{"formula": "CsLiMn3O6", "sg": "C2", "xc": "SevenNet-0+D3(BJ) (machine-learned potential)", "remark": "without LO-TO splitting", "highest phonon wavenumber at q = 0 (without LO–TO splitting) [1/cm]": 561}
{"formula": "InAl4P5", "sg": "R3m", "case": "-3% uniaxial strain along [0001], other dimensions held", "xc": "DFT (PBE)", "remark": "without LO-TO splitting", "highest phonon wavenumber at q = 0 (without LO–TO splitting) [1/cm]": 476}
{"formula": "Al2PAs", "sg": "R3m", "case": "at 3 GPa", "xc": "DFT (PBEsol)", "remark": "without LO-TO splitting", "highest phonon wavenumber at q = 0 (without LO–TO splitting) [1/cm]": 435}
{"formula": "Mg2Sb", "sg": "Fm-3m", "xc": "DFT (PBEsol)", "remark": "without LO-TO splitting", "highest phonon wavenumber at q = 0 (without LO–TO splitting) [1/cm]": 187}